First-principles data

compound	space group	case	method	result
CoNiSi4	P4/mmm	-	LDA	electronic density of states near the Fermi level (within about 0.2 eV) 0.180 states/eV per atom
AgInNi	P3m1	on the lattice of NiCuIn	r2SCAN	electronic density of states near the Fermi level (within about 0.4 eV) 0.441 states/eV per atom
ordered PtGe0.25Si0.75	Pm	on the lattice of Ni4GeSi3	PBEsol	electronic density of states near the Fermi level (within about 0.2 eV) 0.211 states/eV per atom
ordered CuS0.5Se0.25Te0.25	P3m1	-	PET-MAD-S 1.6 (machine-learned potential)	lowest zone-centre optic mode frequency (negative when imaginary) 34.52 1/cm
ordered Ge0.25Si0.75O2	P-4	-	PBEsol	cell length a 4.970 Å; lattice parameter c 7.433 Å; density ρ 2.576 g/cc; mean distance to the closest neighbouring atom 1.635 Å; d_min(Ge–first shell) 1.736 Å; longest Ge–X distance (X = first-shell neighbor) 1.736 Å
CdCr4O9	P4/n	-	PBE+U	magnetic moment 0.57 μ_B/atom
FeNiPdPt	P2/m	+4.5% uniaxial strain along [100], other dimensions held	PET-OMat-S (machine-learned potential)	E(ε) − E(0) 20.62 meV atom⁻¹; σ (uniaxial, tension positive) 7.412 GPa
GeSe3Sn2	P-3m1	-	PBE	density ρ 5.822 g/cc; mean distance to the closest neighbouring atom 2.941 Å; cell length a 4.185 Å; lattice parameter c 10.29 Å; mean bond length between the Se site and its 6 nearest neighbours 2.964 Å